MgZnAl4O8 in F-43m / PBE0 / theoretical E_gap: 7.10 eV
Bi4S3Te3 in P-1, S_Te[0] (3-fold site), vs. pure elements, 30 atoms/cell / r2SCAN+D3(BJ)-ATM (remark: doubtful: it includes the strain energy of another functional's geometry) / formation energy: -0.29 eV
WTaSe3Te in P3m1, Ga_W, substitution level 1/4 / optB88-vdW (remark: doubtful: it includes the strain energy of another functional's geometry) / substitution energy E_sub: 1.99 eV
CaZnO2 in R-3m, (11-20) surface plane, t_film = 4.8 Å / BLYP+D3 / valence band maximum below the vacuum level: 3.16 eV